Simulation summary

Compound	Symmetry	Case	Method	Distance from the Ca atom to its nearest neighbour, C (charge -2) [Å]	Displacement of the Ca atom from the lattice site (charge -2) [Å]
4H-SiC	P63mc	Ca on Si's site, on the 2a site with 4 C neighbours at a mean 1.88 Å	DD-RSH-CAM	2.23	0.08